DFT results

Calculations on the (010) surface of Al<sub>2</sub>B<sub>2</sub>As<sub>3</sub>Sb (Cm) (9.3 Å thick layer) with SevenNet-l3i5 (machine-learned potential) yield a surface energy of 0.5 J m-2.